Computed values

Calculations on CdSnO2 (P4mm) with HSE06 yield a calculated direct gap Eg,dir of 1.605 eV. Calculations on ordered Hf0.5Zr0.5O2 (Pban, no. 50) with HSE06@PBE yield a calculated energy gap of 6.26 eV. With WC, we obtain for Fe4Ni (Fmmm) a net magnetization of 1.98 μB per atom. Measurements on Fe0.8Ni0.2 (alloy) find a saturation moment per atom of 2.22 μB. With PBEsol, we obtain for ordered Ga0.75Al0.25As (P1, no. 1) (Cm chemical order, 42% hetero-pairs) a volume per atom of 23.0 Å³ per atom. With PBE+D3(BJ), we obtain for ordered GaSe0.75S0.25 (P3m1, no. 156) ((0001) in-plane biaxial strain of -3.6%, no out-of-plane cell relaxation) a lowest ω_opt(Γ) (< 0 if imaginary) of 24.01 cm^-1. Calculations on LiCaP (P-62m, no. 189) (+1% biaxial strain parallel to (0001)) with AM05 yield a CBM effective mass of 0.35 m₀. Calculations on Ta2O5 (Cmmm) (-2.4% uniaxial strain along [001]) with GW (G0W0@PBE) yield a calculated energy gap of 3.48 eV. Experimentally, unstrained Ta2O5 (phase not stated) has a band gap of 4.0 eV. With LDA, we obtain for Ag9CuIn2Sn4 (Cm, no. 8) a N(E) within ~0.4 eV of EF of 0.291 states/eV per atom. With LDA, we obtain for In4AlP5 (R3m) (-2% biaxial strain in the (0001) plane) an E_strained − E_unstrained of 9.428 meV atom⁻¹ and a half-trace of the in-plane stress tensor (compression negative) of -3.243 GPa. With PET-OMat-S (machine-learned potential), we obtain for MgCuPCl (P4/mmm) (remark: doubtful: the cell is unstable against strain in DFT) an elastic constant C11 of 55.56 GPa, an elastic constant C12 of 80.06 GPa, an elastic constant C13 of 43.17 GPa, an elastic constant C33 of 185.8 GPa and an elastic constant C44 of 40.12 GPa. With PBE, we obtain for Mn2NiCo (Pmm2) a net magnetization of 0.16 μB per atom. Calculations on Ga2CS (R3m, no. 160) (uniaxial strain ε = -1% along [0001]) with AM05 yield a calculated direct gap Eg,dir of 1.443 eV. Calculations on TiSn3S7Se (P3m1) (-1.6% uniaxial strain along [1-100]) with PET-OMat-S+D3(BJ) (machine-learned potential) yield a volume per atom of 21.9 Å³ per atom. With rev-vdW-DF2, we obtain for a two-dimensional crystal of NbMoS3Se (uniaxial strain εxx = -1.5%, x ∥ shortest lattice vector) (remark: doubtful) a work function φ of 6.16 eV. With WC, we obtain for TaN (P63/mmc) a N(E) within ~0.2 eV of EF of 0.234 states/eV per atom and a mean magnitude of the group velocity on the Fermi surface of 5.388 10⁵ m/s. Calculations on NiAs-type ScTe (P63/mmc) (+3% biaxial strain in the (0001) plane) with PET-OMat-S (machine-learned potential) yield a volume per atom of 26.7 Å³ per atom.